Computed values

RbBTiO4 (space group F-43m) was studied in HSE06 hybrid DFT, where its calculated direct band gap equals 5.930 eV. Lu2CoNi3 (space group R-3m) was studied in HSE06 hybrid DFT, where its magnetic moment equals 0.29 Bohr magnetons per atom. ScIrCoGa (space group F-43m) was studied in r2SCAN meta-GGA, where its V/N equals 14.1 Å³/atom. TiTe3 (space group P4/mmm) was studied in r2SCAN+SOC, where its DOS within ~0.2 eV of EF equals 0.617 states/eV per atom, its max. atomic spin moment ms equals 1.670 μ_B and its largest magnitude of the atomic orbital moment μL equals 0.004 μ_B. NaAlSnSe4 (space group I-4) was studied in AM05, where its V/N equals 29.9 Å³/atom. Ba2Ca2P2O (space group I4/mmm) was studied in AM05, where its V/N equals 25.1 Å³/atom. Within PET-OMat-S (machine-learned potential), Nb3Cu2Al (space group P4/mmm) is found to have a formation energy from the elements of -0.05 eV per atom. La6MoO12 (space group R-3) (+1.5% biaxial strain in the (10-10) plane) was studied in HSEsol, where its calculated direct band gap equals 3.747 eV.